Within r²SCAN, Ga2PAs (Pmn21) (+2% biaxial strain in the (001) plane) is found to have a lattice parameter a of 4.012 Å, a lattice parameter b of 8.021 Å, a c-axis lattice parameter of 5.453 Å, a crystallographic density D_x of 4.644 g/cc, an average nearest-neighbour interatomic distance of 2.398 Å and a shortest Ga–neighbor distance in the first coordination shell of 2.379 Å.
Within GGA-PBEsol, InBPSb (#160) (at a pressure of 1.5 GPa) is found to have a lattice parameter a of 3.877 Å, a c-axis lattice parameter of 19.49 Å, a crystallographic density D_x of 5.466 g/cc, an average nearest-neighbour interatomic distance of 2.178 Å, a shortest In–neighbor distance in the first coordination shell of 2.471 Å and a d_max from In to its first coordination shell of 2.780 Å.
AuCuSn₈ (#21) (uniaxial strain ε = +1% along [100]) was studied in GGA-PBEsol, where its lattice parameter a equals 6.501 Å, its lattice parameter b equals 11.54 Å, its c-axis lattice parameter equals 6.440 Å, its crystallographic density D_x equals 8.316 g/cc, its average nearest-neighbour interatomic distance equals 2.774 Å and its shortest Au–neighbor distance in the first coordination shell equals 2.857 Å.
Within PBE+D3(BJ), AgH4GaO4 (P2/m) (at 2 GPa) is found to have a lattice parameter a of 4.405 Å, a lattice parameter b of 3.140 Å, a c-axis lattice parameter of 6.309 Å, a crystallographic density D_x of 4.679 g/cc, an average nearest-neighbour interatomic distance of 1.220 Å and a shortest O–neighbor distance in the first coordination shell of 0.972 Å.
Within GGA-PBE, AgGeN (#186) is found to have a lattice parameter a of 3.031 Å, a c-axis lattice parameter of 11.04 Å, a crystallographic density D_x of 7.354 g/cc and an average nearest-neighbour interatomic distance of 2.254 Å.
Within GGA-PBEsol, Ti2HgN2 (P4mm) (at 10 GPa) is found to have a lattice parameter a of 3.819 Å, a c-axis lattice parameter of 5.010 Å, a crystallographic density D_x of 7.372 g/cc and an average nearest-neighbour interatomic distance of 2.003 Å.
Within GGA-PBE, TaMo (#221) ((111) biaxial strain, ε = +1%) is found to have a lattice parameter a of 3.240 Å, a crystallographic density D_x of 13.53 g/cc, an average nearest-neighbour interatomic distance of 2.766 Å, a shortest Ta–neighbor distance in the first coordination shell of 2.766 Å, a d_max from Ta to its first coordination shell of 2.819 Å and a (111) out-of-plane strain of -1.094 %.
Within GGA-PBEsol, ScZnAlO4 (R3m) is found to have a lattice parameter a of 3.214 Å, a c-axis lattice parameter of 25.23 Å, a crystallographic density D_x of 4.444 g/cc, an average nearest-neighbour interatomic distance of 1.924 Å, a shortest Al–neighbor distance in the first coordination shell of 1.856 Å and a d_max from Al to its first coordination shell of 1.887 Å.